When O on the F site in MoSrF6 (space group R-3) (doped with 16.7% oxygen) is calculated with r²SCAN, the density of states within about 0.4 eV of the Fermi level is 0.003 states/eV per atom, the net spin moment of the cell is 1 μB and the largest spin moment on one atom is 0.538 μB.
When a neutral Ru vacancy (next to 2 Co, 2 Nb, 4 Ru and 6 Ti) in CoRu3NbTi3 (space group Amm2) (32 atoms per supercell) is calculated with r²SCAN, the density of states within about 0.4 eV of the Fermi level is 0.511 states/eV per atom, the spin polarisation near the Fermi level is 31.29 %, the net spin moment of the cell is 5.367 μB and the largest spin moment on one atom is 1.597 μB.
When In on the Ge site (6-fold site) in Ta10Ge7 (space group P-31m) (1 out of 14) is calculated with r²SCAN, the density of states within about 0.4 eV of the Fermi level is 0.457 states/eV per atom.
We ran MS-B86bl on Co5RuTa2 (space group Cmmm) and found that its density of states within about 0.4 eV of the Fermi level is 0.834 states/eV per atom.